Si3C [P3m1] (at 1.5 GPa) was studied in DFT (PBEsol), where its a equals 3.337 Å, its c equals 17.74 Å, its theoretical density equals 2.803 g/cm^3, its average nearest-neighbor distance equals 2.010 Å, its shortest Si–neighbor distance in the first coordination shell equals 1.896 Å and its first-shell Si bond distance (max.) equals 2.333 Å.